Simulation summary

| compound | space group | theory | mean atomic volume [Å³ per atom] |
|---|---|---|---|
| Na2PdO2 | Immm | HSE06+D3 | 12.8 |